{"formula": "Y,W-codoped polar orthorhombic ZrO2 (Pca2₁) with 12.5% Y and 6.25% W on the cation sites", "case": "stress-free, one quasi-random Zr26Y4W2O64 cell, uniform polarization reversal with the polar and spacer layers swapping roles", "xc": "DFT (r2SCAN)", "remark": "the same calculation in r2SCAN+rVV10 missed its lab check; real films switch at far lower fields", "forward-switching intrinsic E_c, from the steepest gradient of the energy–polarization path [MV/cm]": 7.4, "theoretical intrinsic coercivity from the steepest slope of the polarization-reversal path, backward [MV/cm]": 6.3}
{"formula": "wurtzite-type AlN with magnesium substituted on 16.7% and silicon on 16.7% of the cation sites", "case": "(0001) film at -1% biaxial strain, one quasi-random Al32Mg8Si8N48 cell, uniform polarization reversal through the layered hexagonal structure", "xc": "r2SCAN+rVV10", "remark": "this method missed its lab check; real films switch at far lower fields", "forward-switching intrinsic E_c, from the steepest gradient of the energy–polarization path [MV/cm]": 42.7, "theoretical intrinsic coercivity from the steepest slope of the polarization-reversal path, backward [MV/cm]": 43.0}